Simulation summary

GFN1-xTB (tight binding) gives monoclinic Ge$_{3}$Si$_{2}$C$_{7}$ [#8] (under biaxial strain of +1.2% in the (100) plane) a DOS within ~0.4 eV of E$_{F}$ of 0.197 states/eV per atom. r2SCAN gives Nb$_{4}$AlC$_{3}$ MAX phase (under biaxial strain of -0.75% in the (11-20) plane) a lattice strain perpendicular to the (11-20) planes of 0.455 %. PBE gives Ge4SnS3Te2 [I4mm] a theoretical energy band gap of 0.22 eV. WC gives tetragonal Ni$_{5}$Zn$_{2}$Al$_{3}$ [#123] (under biaxial strain of +2% in the (100) plane) a DOS within ~0.2 eV of E$_{F}$ of 0.494 states/eV per atom. HSE06 predicts that hexagonal SiGe [#186] (under biaxial strain of -1.5% in the (11-20) plane) has a theoretical energy band gap of 0.59 eV. Experimentally, Si0.5Ge0.5 (alloy, amorphous) has an optical gap of 1.45 eV (film, hydrogenated a-Si,Ge:H, about 50 at.% Ge, glow discharge, Tauc plot). PBE gives orthorhombic W$_{2}$IrCo$_{5}$ [#38] (at the lattice parameters of Ta$_{2}$IrCo$_{5}$) a net spin moment of 0.22 Bohr magnetons per atom. PBEsol gives hexagonal TaNbN$_{2}$ [#187] (+4.5% strain applied along the [11-20] axis) a length of lattice vector c of 11.39 Å, a D$_{calc}$ of 11.49 g/cm^3, a nearest-neighbor distance averaged over all atoms of 2.198 Å, a minimum first-shell coordination distance d$_{min}$ of Ta of 2.194 Å, a longest Ta–neighbour distance in the first coordination sphere of 2.249 Å and an average Poisson strain of -0.968 %. rev-vdW-DF2 gives monoclinic Ta$_{2}$NbN$_{3}$ [#8] (under biaxial strain of +2% in the (001) plane) (remark: doubtful) a DOS within ~0.2 eV of E$_{F}$ of 0.054 states/eV per atom. PBE gives YbSe [Fm-3m] (on the lattice of YbS) an ε(0) of 10.8. PBE predicts that tetragonal Mo$_{3}$Ni$_{2}$Si$_{10}$ [#139] (at the lattice parameters of Co$_{3}$Ni$_{2}$Si$_{10}$) has a nearest-neighbor distance averaged over all atoms of 2.293 Å and a Mo-site bond length averaged over the 8 nearest neighbours of 2.386 Å. PBEsol predicts that orthorhombic Li$_{2}$Cu$_{2}$NCl [#71] ((010)-plane biaxial strain: +1.5%, cell clamped out of plane) (remark: doubtful) has a reciprocal of the direction-averaged inverse hole effective mass of 1.408 m_e. SevenNet-l3i5 (machine-learned potential) gives tetragonal Ga$_{3}$Sb$_{2}$As [#119] a formation energy from the elements of -0.19 eV per atom. HSE06@PBE gives a 2D sheet of arsenic tritelluride (As$_{2}$Te$_{3}$) a theoretical minimum vertical band gap of 1.121 eV. MACE-MPA-0 (machine-learned potential) gives hexagonal HfNi$_{2}$Sb [#194] (under biaxial strain of +3% in the (11-20) plane) a volume per atom of 16.4 A^3/atom. PBE predicts that Pt3NiAl4 [R3] (remark: doubtful) has a DOS within ~0.2 eV of E$_{F}$ of 0.205 states/eV per atom. PET-MAD-S 1.6 (machine-learned potential) gives tetragonal InBN$_{2}$ [#115] (+1% strain applied along the [110] axis) a lowest Γ-point phonon frequency excluding acoustic modes (imaginary reported as negative) of 242.4 cm^-1. rev-vdW-DF2 predicts that trigonal HfMoSeTe$_{3}$ [#156] (under biaxial strain of +1% in the (0001) plane) has a lattice strain perpendicular to the (0001) planes of -0.898 %. WC gives CaF2-type cobalt disilicide a DOS within ~0.2 eV of E$_{F}$ of 0.342 states/eV per atom and a mean Fermi speed of 7.506 10⁵ m/s. r2SCAN gives tetragonal manganese(II) selenide (MnSe) [#119] (under biaxial strain of -3.6% in the (110) plane) a net spin moment of 0.00 Bohr magnetons per atom. PBE predicts that monoclinic SiGe$_{2}$N$_{4}$ [#11] has a unit cell dimension a of 7.938 Å, a b lattice parameter of 3.045 Å, a length of lattice vector c of 7.970 Å, a D$_{calc}$ of 4.547 g/cm^3, a nearest-neighbor distance averaged over all atoms of 1.788 Å and a conventional-cell β of 119.6 degrees. PBEsol predicts that MoNiCuAl [Pmmm] (-0.5% biaxial strain in the (001) plane) has a longest Cu–neighbour distance in the first coordination sphere of 2.652 Å and a lattice strain perpendicular to the (001) planes of 0.626 %. HSE03 gives orthorhombic PbGe$_{2}$SiO$_{8}$ [#35] (at the lattice parameters of WGe$_{2}$SiO$_{8}$) a theoretical energy band gap of 2.73 eV. MACE-MPA-0 (machine-learned potential) predicts that MgHgZn2O4 [Pm] has a volume per atom of 13.7 A^3/atom. PBEsol predicts that B32 LiCd has a DOS within ~0.2 eV of E$_{F}$ of 0.322 states/eV per atom and a mean Fermi speed of 10.48 10⁵ m/s.